{"compound": "adsorbed HBr on Si-terminated NbSi2(10-12) carrying 6.5 pre-adsorbed Br per nm²", "system": "1.53 nm² cell", "method": "rev-vdW-DF2", "remark": "the surface itself rearranges", "Br-H bond length within the adsorbate [Å]": 1.45}